r2SCAN meta-GGA gives ordered Cd0.6Hg0.4S0.8Te0.2 in Imm2 a calculated band-gap energy of 0.3 eV.
HISS+SOC predicts that Hf4NbMoC5N in P1 has a calculated band-gap energy of 0.0 eV.
mBEEF gives a neutral Br vacancy (site 1 of 2) in Cs2AsBr5 in I4mm (32-atom cell, from the pure elements) (remark: doubtful: it includes the strain energy of another functional's geometry) an E_form of 1.6 eV.
OFR2 gives a substitutional Ge impurity at the Al site in D03 Cu3Al (1 in 8) (remark: doubtful: it includes the strain energy of another functional's geometry) a substitution energy of 0.9 eV.
GGA-PBEsol predicts that LaNi2Ga in P6_3/mmc has a ΔH_f of -0.5 eV atom⁻¹.
SevenNet-0 (machine-learned potential) gives Pb2Ti4O9Cl2 in C2/m a θ_D from elastic constants of 296.1 K.
r2SCAN meta-GGA gives Mg7ScRh2Ag6 in I4mm a density of 6.373 g/cc, a nearest-neighbor distance averaged over all atoms of 2.793 Å, an average distance from Sc to its 14 nearest neighbors of 3.002 Å and an average distance from Mg to its 14 nearest neighbors of 3.019 Å.
DFT-LDA gives ordered Sn0.5Ge0.5 in Cm an average DOS within approximately ±0.4 eV of the Fermi level of 0.097 states/eV per atom.